compound & symmetry & system & method & result \\
\hline
RbLiHgF$_6$ & P312, No. 149 & - & TPSS & density of states within about 0.2 eV of the Fermi level 1.112 states/eV per atom \\
YCoAl$_5$ & P4/mmm, No. 123 & on the lattice of ScCoAl5 & r2SCAN-L & density of states within about 0.2 eV of the Fermi level 0.266 states/eV per atom \\
V$_3$Al & Pm$\bar{3}$n, No. 223 & - & optB86b-vdW & density of states within about 0.2 eV of the Fermi level 1.864 states/eV per atom; spin polarisation near the Fermi level 1.21 %; largest spin moment on one atom 0.153 μB \\
GdYIr$_3$Ga & R3m, No. 160 & at 4 GPa & PBEsol & density of states within about 0.2 eV of the Fermi level 0.556 states/eV per atom; spin polarisation near the Fermi level 0.42 %; largest spin moment on one atom 6.968 μB \\
VAl$_2$ & Cmmm, No. 65 & on the lattice of TiAl2 & HSE12s & density of states within about 0.2 eV of the Fermi level 0.416 states/eV per atom \\
ZrZnInAl & Pmmm, No. 47 & - & r²SCAN & density of states within about 0.2 eV of the Fermi level 0.241 states/eV per atom; mean Fermi velocity 8.553 10⁵ m/s; Drude plasma energy (mean over directions) 5.402 eV; resistivity times mean free path, ρλ (mean over directions) 16.41 10⁻¹⁶ Ω m² \\
TiPd$_2$ & Immm, No. 71 & - & r²SCAN & density of states within about 0.2 eV of the Fermi level 0.501 states/eV per atom; mean Fermi velocity 4.110 10⁵ m/s \\
Ti$_2$Se$_3$ & R$\bar{3}$c, No. 167 & -0.5% biaxial strain in the (0001) plane & GFN1-xTB (tight binding) & density of states within about 0.2 eV of the Fermi level 3.981 states/eV per atom; energy relative to the unstrained cell 0.251 meV/atom; mean in-plane stress, positive in tension -0.526 GPa \\
HfGaSi & Imma, No. 74 & - & HISS & density of states within about 0.2 eV of the Fermi level 0.490 states/eV per atom \\
CaCuO$_2$ & P4/mmm, No. 123 & +1% uniaxial strain along [100] & MS-PBEl & density of states within about 0.2 eV of the Fermi level 0.175 states/eV per atom; mean Fermi velocity 6.833 10⁵ m/s; energy relative to the unstrained cell 0.634 meV/atom; uniaxial stress, positive in tension 2.115 GPa \\
Ru$_2$Pt & P$\bar{6}$2m, No. 189 & on the lattice of Ru2Ni & HSE06 & density of states within about 0.2 eV of the Fermi level 0.815 states/eV per atom \\
rock-salt InN & Fm-3m & +0.5% uniaxial strain along [111] & PBEsol & density of states within about 0.2 eV of the Fermi level 0.023 states/eV per atom; energy relative to the unstrained cell 0.294 meV/atom; uniaxial stress, positive in tension 1.507 GPa \\
LaN & P6$_3$/mmc, No. 194 & on the lattice of YN & SCAN+rVV10 & density of states within about 0.2 eV of the Fermi level 0.208 states/eV per atom; mean Fermi velocity 3.620 10⁵ m/s \\
RhCu$_2$Al & F$\bar{4}$3m, No. 216 & - & PBEsol & density of states within about 0.2 eV of the Fermi level 0.433 states/eV per atom; mean Fermi velocity 6.515 10⁵ m/s; elastic constant C11 174.4 GPa; elastic constant C12 187.0 GPa; elastic constant C44 110.2 GPa; Drude plasma energy (mean over directions) 6.770 eV \\
CoPdGe$_4$ & R$\bar{3}$m, No. 166 & -2% biaxial strain in the (0001) plane & LDA & density of states within about 0.2 eV of the Fermi level 0.373 states/eV per atom \\
Ge2SSe2Te & P3m1 & on the lattice of Zr2SSe2Te & HSE06 & density of states within about 0.2 eV of the Fermi level 0.249 states/eV per atom \\
SrCo2Si2 & I4/mmm & on the lattice of SrCo2Ge2 & LDA & density of states within about 0.2 eV of the Fermi level 0.709 states/eV per atom \\
fcc Ag & - & +1.5% biaxial strain in the (111) plane & SCC-DFTB (tight binding) & density of states within about 0.2 eV of the Fermi level 0.339 states/eV per atom; mean Fermi velocity 11.67 10⁵ m/s; energy relative to the unstrained cell 3.366 meV/atom; mean in-plane stress, positive in tension 1.838 GPa \\
LaAuInGa$_2$ & Imm2, No. 44 & - & HSE06 & density of states within about 0.2 eV of the Fermi level 0.223 states/eV per atom \\
Ru$_7$Co & Fm$\bar{3}$m, No. 225 & - & PBEsol & density of states within about 0.2 eV of the Fermi level 1.052 states/eV per atom; shear modulus (Hill average) 205.4 GPa; Young's modulus (Hill average) 511.2 GPa; elastic constant C11 530.0 GPa; elastic constant C12 235.1 GPa; elastic constant C44 256.5 GPa \\
MnFe$_2$Ni$_3$ & P4/mmm, No. 123 & - & LDA & density of states within about 0.2 eV of the Fermi level 1.106 states/eV per atom; spin polarisation near the Fermi level -53.38 %; largest spin moment on one atom 3.219 μB \\
RuCu7 & Fm-3m & - & vdW-DF-cx & density of states within about 0.2 eV of the Fermi level 0.671 states/eV per atom \\
NiZn$_3$ & I4/mmm, No. 139 & on the lattice of NiAu3 & WC & density of states within about 0.2 eV of the Fermi level 0.429 states/eV per atom; mean Fermi velocity 7.518 10⁵ m/s; largest spin moment on one atom 0.000 μB \\
Ti$_2$WAl$_5$ & Pmmm, No. 47 & - & SCAN & density of states within about 0.2 eV of the Fermi level 0.529 states/eV per atom \\